PBEsol gives Ba1 O6 Se2 Sr1 (#148) (under uniaxial strain of +0.5% in the [1-100] direction) an energy relative to the unstrained cell of 0.088 meV/atom and a uniaxial stress, positive in tension of 0.324 GPa.
r2SCAN gives P4 Sr1 Zn2 (#139) a density of 3.921 g/cm³, a mean distance to the nearest neighbour of 2.507 Å, a lattice constant a of 6.535 Å, a lattice constant c of 6.790 Å and a mean distance from the Zn site to its 4 nearest neighbours of 2.366 Å.
r2SCAN gives SrMgCu2As2 (P-3m1) an elastic constant C44 of 29.24 GPa, a Poisson's ratio (Hill average) of 0.276, a longitudinal speed of sound in a polycrystal of 4.630 km/s, a transverse speed of sound in a polycrystal of 2.574 km/s and an elastic Debye temperature of 319.3 K.
TASK gives Ga2Al2BN5 (Imm2) a mean electron effective mass of 0.41 electron masses.